Simulation summary

- SnNb2O6 in C2/c, (001) surface, 5.6 Å film: optPBE-vdW (remark: doubtful: it includes the strain energy of another functional's geometry) surface energy per unit area 0.55 J m⁻²
- LiVSi2O6 in C2/c, (110) surface, 12.5 Å film: rVV10 (remark: doubtful: it includes the strain energy of another functional's geometry) surface energy per unit area 0.99 J m⁻²
- Hf3Zn2(110) surface in P4/mmm, tetragonal, 4.6 Å slab: PBEsol surface energy per unit area 1.92 J m⁻²
- Ta3WMo(010) surface in C2/m, monoclinic, 6.8 Å slab: HSE06 (remark: doubtful: it includes the strain energy of another functional's geometry) surface energy per unit area 3.08 J m⁻²
- CuAl2AsSe2 in I-4m2, (100) surface, 5.9 Å film: PBEsol+D3(BJ) (remark: doubtful: it includes the strain energy of another functional's geometry) surface energy per unit area 0.98 J m⁻²
- BaHfSe3(001) surface in Cmcm, orthorhombic, 7.8 Å slab: PBEsol surface energy per unit area 0.45 J m⁻²
- SrIrCuZn in R3m, (11-20) surface, 10.7 Å film: HSE06 (remark: doubtful: it includes the strain energy of another functional's geometry) surface energy per unit area 1.02 J m⁻²
- MgPt2Al(110) surface in P4/mmm, tetragonal, 8.2 Å slab: HSE06 (remark: doubtful: it includes the strain energy of another functional's geometry) surface energy per unit area 1.56 J m⁻²
- Fr2Se3(110) surface in Cmc21, orthorhombic, 6.5 Å slab: PBEsol surface energy per unit area 0.14 J m⁻²
- Ag3Cu2Al3(11-20) surface in R3m, rhombohedral, 5.7 Å slab: HSE12s (remark: doubtful: it includes the strain energy of another functional's geometry) surface energy per unit area 0.97 J m⁻²
- CrIrGa2 in Fm-3m, (110) surface, 10.7 Å film: WC (remark: doubtful: it includes the strain energy of another functional's geometry) surface energy per unit area 1.31 J m⁻²
- ScPdIn2 in C2/m, (110) surface, 6.7 Å film: HSE06 (remark: doubtful: it includes the strain energy of another functional's geometry) surface energy per unit area 1.09 J m⁻²
- PtPd8(001) surface in I4/mmm, tetragonal, 5.8 Å slab: PET-OMAD-S (machine-learned potential) surface energy per unit area 1.82 J m⁻²
- WPd2(100) surface in Immm, orthorhombic, 6.9 Å slab: HSE06 (remark: doubtful: it includes the strain energy of another functional's geometry) surface energy per unit area 2.55 J m⁻²
- Rh3PtAl4(110) surface in P4/mmm, tetragonal, 6.2 Å slab: PBEsol surface energy per unit area 1.97 J m⁻²
- LiAuS2(100) surface in C2/m, monoclinic, 13.4 Å slab: BEEF-vdW surface energy per unit area 0.26 J m⁻²